Simulation summary

| formula | symmetry | theory | ΔHf [eV per atom] | observed |
|---|---|---|---|---|
| Er3Mo2B10 | P2/m | DFT (PBE) | -0.6 | - |
| KC3F | P-3m1 | r²SCAN+rVV10 | -1.1 | - |
| Ag2Ga3Cl13 | Cm | r²SCAN+D4 | -1.1 | - |
| LiMn6Zn2Ge4 | Amm2 | DFT (r2SCAN) | -0.1 | - |
| Si5Te8I2Br2 | P1 | r²SCAN+D4 | -0.2 | - |
| CsCr(SeO4)2 | P-3 | DFT (r2SCAN) | -1.3 | - |
| RbPt3B2 | P6/mmm | DFT (r2SCAN) | -0.2 | - |
| CeNiGe | Pnma | DFT (r2SCAN) | -0.7 | - |
| RbPaO3 | Pm-3m | DFT (r2SCAN) | -3.4 | - |
| U3Co9Ni2B4 | P6/mmm | DFT (r2SCAN) | -0.3 | - |
| KW2O6 | P4/mmm | DFT (r2SCAN) | -2.3 | - |
| Nd4Ni4O11 | P-1 | r²SCAN+U | -2.5 | - |
| Sc2OsPd | Fm-3m | DFT (r2SCAN) | -0.7 | - |
| Cs2Ba3SiCl4 | Immm | HSEsol | -1.8 | - |
| LiGaVO4 | C2/c | r²SCAN+U | -2.3 | - |
| RbRuP | P4/nmm | rev-vdW-DF2 | -0.5 | - |
| β-nickel(III) oxyhydroxide | C2/m | r²SCAN+rVV10 | -1.1 | NiO(OH) (phase not stated): formation enthalpy -1.014 eV/atom (298 K) |
| KSr2ScSe4 | P2/c | DFT (r2SCAN) | -2.1 | - |
| RbAgUSe3 | Cmcm | r²SCAN+rVV10 | -1.3 | - |
| KNi5Sb2 | R-3m | r²SCAN+rVV10 | -0.2 | - |
| PbF4 (lead(IV) fluoride) | I4/mmm | r²SCAN+rVV10 | -2.1 | formation enthalpy -222.3 kcal/mol (single crystal, 298 K) |
| DyRhSi | Pnma | DFT (PBE) | -1.0 | - |
| Na2CdSn | P63/mmc | DFT (PBE) | -0.2 | - |
| Sr2La2O5 | Cmcm | DFT (r2SCAN) | -3.3 | - |